{"compound": "TiAl3", "space_group": "I4/mmm, No. 139", "system": "bound P–vacancy pair, with the vacancy on the Ti site,, P with 3 Ti and 9 Al neighbors, one Al leaving its site to form the antisite Al_Ti", "method": "r²SCAN+rVV10 on rescaled r²SCAN geometries", "remark": "not checked against measurements", "binding energy of interstitial P to the vacancy (positive if they attract, without zero-point energy) [eV]": 2.29, "binding energy of interstitial P to the vacancy (positive if they attract, with zero-point energy from r2SCAN) [eV]": 2.30}
{"compound": "WC", "space_group": "P-6m2, No. 187", "system": "bound P–vacancy pair, with the vacancy on the W site,, phosphorus with 3 C and 1 W in its coordination shell", "method": "RPBE on rescaled r²SCAN geometries", "remark": "not checked against measurements; the small cell strains the interstitial, raising its energy", "binding energy of interstitial P to the vacancy (positive if they attract, without zero-point energy) [eV]": 6.39, "binding energy of interstitial P to the vacancy (positive if they attract, with zero-point energy from r2SCAN) [eV]": 6.43}
{"compound": "ZrSi2", "space_group": "Cmcm, No. 63", "system": "bound P–vacancy pair, with the vacancy on the Zr site,, P adjacent to 2 Si and 5 Zr, one Si_Zr antisite formed by Si vacating its own site", "method": "r²SCAN+rVV10 on rescaled r²SCAN geometries", "remark": "not checked against measurements", "binding energy of interstitial P to the vacancy (positive if they attract, without zero-point energy) [eV]": 2.48, "binding energy of interstitial P to the vacancy (positive if they attract, with zero-point energy from r2SCAN) [eV]": 2.48}
{"compound": "TiC", "space_group": "Fm-3m, No. 225", "system": "bound P–vacancy pair, with the vacancy on the Ti site,, P coordinated to 4 C, host C in off-lattice positions", "method": "r²SCAN+rVV10 on rescaled r²SCAN geometries", "remark": "not checked against measurements; the lowest interstitial has a host atom off its site, which may take a high barrier to reach; in the undisturbed crystal it would dissolve less, bind to vacancies more strongly and perhaps move faster; the lone vacancy reconstructs, with host C displaced off the lattice sites", "binding energy of interstitial P to the vacancy (positive if they attract, without zero-point energy) [eV]": 5.73, "binding energy of interstitial P to the vacancy (positive if they attract, with zero-point energy from r2SCAN) [eV]": 5.72}